First-principles data

[LDA+U] Mn2NiO8 (P-3), isolated sheet, 2-layer-thick film: net magnetization = 0.18 μB/atom
[PBEsol] Ti5Ru4Ga(1 1 0) surface (P4/mmm), 4.3 Å thick: vacuum work function = 4.36 eV
[PET-OMAD-S (machine-learned potential)] YZrAs(1 0 0) surface (P4/nmm), 10.2 Å thick: surface energy σ = 1.41 J/m^2
[rev-vdW-DF2] BiAs2S4 (P1), arsenic-site germanium (site 4 of 4), 1/8 substitution: computed largest gap near EF = 0.608 eV, computed E_LUMO − E_HOMO = 0.000 eV
[PBEsol] In3Ga5N8 (Pm), neutral nitrogen self-interstitial, calculated in a cell of 32 atoms: net magnetic moment of the simulation cell (spin only) = 0.997 μB, maximum local spin moment = 0.235 μB
[r2SCAN] La6SiP2S3 (C2/m), neutral antisite silicon on the phosphorus sublattice, calculated in a cell of 36 atoms: average outward relaxation of the first-neighbor shell around the defect = 0.016 Å, largest displacement magnitude among host-lattice atoms = 0.028 Å
[MN15-L] BaPtSi3 (I4mm), platinum-site gold, 1/5 substitution: density of states N(E) averaged over approximately EF ± 0.4 eV = 0.312 states/eV per atom
[PBEsol] Ti2RuAu (P4/mmm) (remark: without LO-TO splitting): highest optical phonon frequency at Γ = 303 cm⁻¹